Calculated properties

| compound | symmetry | functional | remark | result |
|---|---|---|---|---|
| zincblende cadmium(II) selenide | - | HSE06 with spin–orbit coupling | - | ni at 900 K 3.9e+15 cm^-3 |
| SrCaMgAsP | Cmc21, no. 36 | HSE06 with spin–orbit coupling | - | ni at 900 K 1.1e+15 cm^-3 |
| BaSr5Te6 | C2/m, no. 12 | r2SCAN with spin–orbit coupling | - | ni at 900 K 9.6e+14 cm^-3 |
| DyCuPb | P63mc, no. 186 | r2SCAN with spin–orbit coupling | The undoped crystal's own electrons and holes change the coefficient by 10 μV/K or more up to 10²⁰ per cm³ at 300 K, up to 10²⁰ at 600 K and up to 10²¹ at 900 K, and the second set's often at heavier doping and lower temperature too. Those values, of which some even have their sign reversed, hang on the overlap, and on giving electrons and holes the same relaxation time. r2SCAN can close a real gap. In the DFT code and without spin-orbit coupling, HSE06 gives these bands no gap | ni at 300 K 4.1e+20 cm^-3; ni at 600 K 4.3e+20 cm^-3; ni at 900 K 4.9e+20 cm^-3 |
| SrAu2P4 | Fddd, no. 70 | r2SCAN with spin–orbit coupling | The undoped crystal's own electrons and holes change the coefficient by 10 μV/K or more up to 10¹⁸ per cm³ at 300 K, up to 10¹⁹ at 600 K and up to 10²⁰ at 900 K, and the second set's often at heavier doping and lower temperature too. Those values hang on the gap, and on giving electrons and holes the same relaxation time. r2SCAN usually makes a gap too narrow. HSE06 gives these bands a gap of 0.45 eV | ni at 300 K 4.4e+17 cm^-3; ni at 600 K 1e+19 cm^-3; ni at 900 K 3.8e+19 cm^-3 |
| BeSnAsP | I212121, no. 24 | r2SCAN with spin–orbit coupling | The undoped crystal's own electrons and holes change the coefficient by 10 μV/K or more up to 10¹⁸ per cm³ at 900 K, and the second set's often at heavier doping and lower temperature too. Those values hang on the gap, and on giving electrons and holes the same relaxation time. r2SCAN usually makes a gap too narrow. HSE06 gives these bands a gap of 1.33 eV | ni at 600 K 3.1e+15 cm^-3; ni at 900 K 1.6e+17 cm^-3 |
| YCuSnSeS2 | Cmcm, no. 63 | r2SCAN with spin–orbit coupling | The undoped crystal's own electrons and holes change the coefficient by 10 μV/K or more up to 10¹⁸ per cm³ at 900 K, and the second set's often at heavier doping and lower temperature too. Those values hang on the gap, and on giving electrons and holes the same relaxation time. r2SCAN usually makes a gap too narrow. HSE06 gives these bands a gap of 1.69 eV | ni at 600 K 2.1e+15 cm^-3; ni at 900 K 1.9e+17 cm^-3 |
| ordered SbTe0.5S2.5 | Cmcm, no. 63 | r2SCAN with spin–orbit coupling | The undoped crystal's own electrons and holes change the coefficient by 10 μV/K or more up to 10¹⁹ per cm³ at 600 K and up to 10²⁰ at 900 K, and the second set's often at heavier doping and lower temperature too. Those values, of which some even have their sign reversed, hang on the gap, and on giving electrons and holes the same relaxation time. r2SCAN usually makes a gap too narrow. HSE06 gives these bands a gap of 0.65 eV | ni at 300 K 8.6e+15 cm^-3; ni at 600 K 1.7e+18 cm^-3; ni at 900 K 1.3e+19 cm^-3 |
| Cu2CdSnSe2S2 | C2 | HSE06 with spin–orbit coupling | - | ni at 600 K 5.4e+15 cm^-3; ni at 900 K 1.8e+17 cm^-3 |
| BaNbO3 | P63/mmc, no. 194 | r2SCAN with spin–orbit coupling | The undoped crystal's own electrons and holes change the coefficient by 10 μV/K or more up to 10¹⁹ per cm³ at 300 K, up to 10²⁰ at 600 K and up to 10²⁰ at 900 K, and the second set's often at heavier doping and lower temperature too. Those values hang on the gap, and on giving electrons and holes the same relaxation time. r2SCAN usually makes a gap too narrow. HSE06 gives these bands a gap of 0.84 eV | ni at 300 K 8.3e+18 cm^-3; ni at 600 K 5.6e+19 cm^-3; ni at 900 K 1.5e+20 cm^-3 |
| Ag3Bi3TiS8 | R-3m | HSE06 with spin–orbit coupling | - | ni at 600 K 1.4e+16 cm^-3; ni at 900 K 6.7e+17 cm^-3 |
| Sr2MgAsP | Cmc21, no. 36 | HSE06 with spin–orbit coupling | - | ni at 900 K 1e+15 cm^-3 |
| ZnIr2Se4 | Fd-3m, no. 227 | r2SCAN with spin–orbit coupling | The undoped crystal's own electrons and holes change the coefficient by 10 μV/K or more up to 10¹⁸ per cm³ at 600 K and up to 10¹⁹ at 900 K, and the second set's often at heavier doping and lower temperature too. Those values, of which some even have their sign reversed, hang on the gap, and on giving electrons and holes the same relaxation time. r2SCAN usually makes a gap too narrow. HSE06 gives these bands a gap of 1.59 eV | ni at 600 K 5.3e+16 cm^-3; ni at 900 K 1.8e+18 cm^-3 |
| Ag3Bi3SnSe8 | R-3m, no. 166 | r2SCAN with spin–orbit coupling | The undoped crystal's own electrons and holes change the coefficient by 10 μV/K or more up to 10¹⁹ per cm³ at 300 K, up to 10²⁰ at 600 K and up to 10²⁰ at 900 K, and the second set's often at heavier doping and lower temperature too. Those values hang on the gap, and on giving electrons and holes the same relaxation time. r2SCAN usually makes a gap too narrow. HSE06 gives these bands a gap of 0.45 eV | ni at 300 K 3e+18 cm^-3; ni at 600 K 2e+19 cm^-3; ni at 900 K 5.7e+19 cm^-3 |
| InSiTe3 | C2/m, no. 12 | r2SCAN with spin–orbit coupling | The undoped crystal's own electrons and holes change the coefficient by 10 μV/K or more up to 10¹⁸ per cm³ at 600 K and up to 10¹⁹ at 900 K, and the second set's often at heavier doping and lower temperature too. Those values, of which some even have their sign reversed, hang on the gap, and on giving electrons and holes the same relaxation time. r2SCAN usually makes a gap too narrow. HSE06 gives these bands a gap of 0.91 eV | ni at 600 K 1.4e+17 cm^-3; ni at 900 K 2.9e+18 cm^-3 |
| molybdic oxide | P4/nmm, no. 129 | HSE06 with spin–orbit coupling | - | ni at 600 K 7.5e+16 cm^-3; ni at 900 K 1.6e+18 cm^-3 |